Computed values

a dielectric-dependent hybrid + spin-orbit coupling run on lead metastannate/BaZr0.5Hf0.5O3 heterojunction on a (001) BaZr0.5Hf0.5O3 substrate (remark: this method failed a lab check: barrier for electrons) finished: conduction band offset of BaZr0.5Hf0.5O3 with respect to PbSnO3 = 1.876 eV
HSE06 + spin-orbit coupling run on In0.625Ga0.375As0.4375P0.5625/In0.5625Al0.4375As0.9375P0.0625 on InP(001) finished: conduction band offset of In0.5625Al0.4375As0.9375P0.0625 with respect to In0.625Ga0.375As0.4375P0.5625 = 0.265 eV, valence band offset of In0.625Ga0.375As0.4375P0.5625 with respect to In0.5625Al0.4375As0.9375P0.0625 = 0.069 eV, theoretical bandgap of In0.625Ga0.375As0.4375P0.5625 = 1.007 eV, theoretical bandgap of In0.5625Al0.4375As0.9375P0.0625 = 1.341 eV
a dielectric-dependent hybrid + spin-orbit coupling run on La0.5Y0.5ScO3/Sr0.5Pb0.5TiO3 heterojunction on a (001) Sr0.5Pb0.5TiO3 substrate (remark: this method failed a lab check: barrier for electrons) finished: conduction band offset of Sr0.5Pb0.5TiO3 with respect to La0.5Y0.5ScO3 = -2.811 eV
HSE06 + spin-orbit coupling run on indium arsenide/In0.125Ga0.875As0.125Sb0.875 heterojunction on a (001) GaSb substrate finished: conduction band offset of In0.125Ga0.875As0.125Sb0.875 with respect to InAs = 0.684 eV, valence band offset of InAs with respect to In0.125Ga0.875As0.125Sb0.875 = -0.543 eV, theoretical bandgap of InAs = 0.263 eV, theoretical bandgap of In0.125Ga0.875As0.125Sb0.875 = 0.404 eV
a dielectric-dependent hybrid + spin-orbit coupling run on β-Al0.5Ga1.5O3/β-Al0.5In0.5GaO3 heterojunction on a (010) β-Ga2O3 substrate finished: conduction band offset of β-Al0.5In0.5GaO3 with respect to β-Al0.5Ga1.5O3 = -0.591 eV, theoretical bandgap of β-Al0.5Ga1.5O3 = 5.440 eV, theoretical bandgap of β-Al0.5In0.5GaO3 = 4.691 eV
a dielectric-dependent hybrid + spin-orbit coupling run on Sr0.5Pb0.5TiO3/SrTiO3 on Sr0.5Pb0.5TiO3(001) (remark: this method failed a lab check: barrier for electrons) finished: conduction band offset of SrTiO3 with respect to Sr0.5Pb0.5TiO3 = 0.061 eV
HSE06 + spin-orbit coupling run on Hg0.375Zn0.625S0.125Te0.875/zinc telluride heterojunction on a (110) GaSb substrate finished: conduction band offset of ZnTe with respect to Hg0.375Zn0.625S0.125Te0.875 = 0.920 eV, valence band offset of Hg0.375Zn0.625S0.125Te0.875 with respect to ZnTe = 0.158 eV, theoretical bandgap of Hg0.375Zn0.625S0.125Te0.875 = 0.874 eV, theoretical bandgap of ZnTe = 1.953 eV
HSE06 + spin-orbit coupling run on In0.5Al0.0625Ga0.4375As0.8125Sb0.1875/In0.125Al0.875As0.8125Sb0.1875 heterojunction on a (001) InP substrate finished: conduction band offset of In0.125Al0.875As0.8125Sb0.1875 with respect to In0.5Al0.0625Ga0.4375As0.8125Sb0.1875 = 0.681 eV, valence band offset of In0.5Al0.0625Ga0.4375As0.8125Sb0.1875 with respect to In0.125Al0.875As0.8125Sb0.1875 = 0.390 eV, theoretical bandgap of In0.5Al0.0625Ga0.4375As0.8125Sb0.1875 = 0.556 eV, theoretical bandgap of In0.125Al0.875As0.8125Sb0.1875 = 1.628 eV
HSE06 + spin-orbit coupling run on Al0.4375Ga0.5625Sb/In0.5625Al0.4375As on InAs(001) finished: conduction band offset of In0.5625Al0.4375As with respect to Al0.4375Ga0.5625Sb = -0.734 eV, valence band offset of Al0.4375Ga0.5625Sb with respect to In0.5625Al0.4375As = 0.557 eV, theoretical bandgap of Al0.4375Ga0.5625Sb = 1.113 eV, theoretical bandgap of In0.5625Al0.4375As = 0.936 eV
HSE06 + spin-orbit coupling run on indium arsenide/In0.0625Al0.9375Sb heterojunction on a (001) GaSb substrate finished: conduction band offset of In0.0625Al0.9375Sb with respect to InAs = 1.393 eV, valence band offset of InAs with respect to In0.0625Al0.9375Sb = -0.254 eV, theoretical bandgap of InAs = 0.263 eV, theoretical bandgap of In0.0625Al0.9375Sb = 1.402 eV
HSE06 + spin-orbit coupling run on GaAs0.9375Sb0.0625/Cd0.3125Mg0.6875S heterojunction on a (110) Ge substrate (remark: this method failed a lab check: barrier for electrons) finished: conduction band offset of Cd0.3125Mg0.6875S with respect to GaAs0.9375Sb0.0625 = 0.143 eV
HSE06 + spin-orbit coupling run on In0.3125Ga0.6875As0.75P0.25/germanium heterojunction on a (110) GaAs substrate (remark: this method failed a lab check: barrier for electrons) finished: conduction band offset of Ge with respect to In0.3125Ga0.6875As0.75P0.25 = 0.051 eV
HSE06 + spin-orbit coupling run on AlAs0.4375Sb0.5625/GaAs0.1875Sb0.8125 heterojunction on a (001) InP substrate finished: conduction band offset of GaAs0.1875Sb0.8125 with respect to AlAs0.4375Sb0.5625 = -0.155 eV, valence band offset of AlAs0.4375Sb0.5625 with respect to GaAs0.1875Sb0.8125 = -0.695 eV, theoretical bandgap of AlAs0.4375Sb0.5625 = 1.480 eV, theoretical bandgap of GaAs0.1875Sb0.8125 = 0.630 eV
HSE06 + spin-orbit coupling run on MgS0.875Se0.125/ZnSe on ZnSe(001) finished: conduction band offset of ZnSe with respect to MgS0.875Se0.125 = -0.525 eV, valence band offset of MgS0.875Se0.125 with respect to ZnSe = -1.386 eV, theoretical bandgap of MgS0.875Se0.125 = 4.234 eV, theoretical bandgap of ZnSe = 2.323 eV
HSE06 + spin-orbit coupling run on Zn0.125Mg0.875S0.3125Se0.6875/Zn0.5Cd0.5Se heterojunction on a (001) InP substrate finished: conduction band offset of Zn0.5Cd0.5Se with respect to Zn0.125Mg0.875S0.3125Se0.6875 = -0.856 eV, valence band offset of Zn0.125Mg0.875S0.3125Se0.6875 with respect to Zn0.5Cd0.5Se = -0.799 eV, theoretical bandgap of Zn0.125Mg0.875S0.3125Se0.6875 = 3.406 eV, theoretical bandgap of Zn0.5Cd0.5Se = 1.751 eV
HSE06 + spin-orbit coupling run on Al0.5625Ga0.4375As/gallium arsenide heterojunction on a (001) GaAs substrate finished: conduction band offset of GaAs with respect to Al0.5625Ga0.4375As = -0.324 eV, valence band offset of Al0.5625Ga0.4375As with respect to GaAs = -0.328 eV, theoretical bandgap of Al0.5625Ga0.4375As = 1.956 eV, theoretical bandgap of GaAs = 1.304 eV